DFT results

Task: estimate the transition-state theory on optB88-vdW//r2SCAN+rVV10 result for bis(cyclopentadienyl)ruthenium adsorbed on pristine amorphous HfO2 (1.19 nm² cell, gas at 10 Pa) (remark: not checked against measurements; one patch of a glass that a learned potential made).
Answer: log10(equilibrium coverage) of the molecularly adsorbed species at 250 °C, as a fraction of sites and with reactions neglected -2.7